Crystal  Space group  Case  Method  Remark  Average hole mobility in the strained plane at 300 K [cm²/(V s)]
Al2PSb  P-4m2  -1% biaxial strain in the (110) plane  PBEsol on HSE06 bands with spin–orbit coupling  doubtful  700.4